Calculated properties

Crystal  Symmetry  System  Method  Result
Y$_{2}$TiMoCSi$_{2}$  #8  Cm site ordering, fraction of unlike pairs = 33%  PBEsol+DMFT  largest lasting moment of a d shell in the paramagnet 0.531 μB; largest instantaneous moment of a d shell 1.734 μB; mass enhancement of the quasiparticles 1.285
intermetallic Sc$_{2}$Ni$_{8}$ZnAu  #115  -  N12  calculated band gap 0.0 eV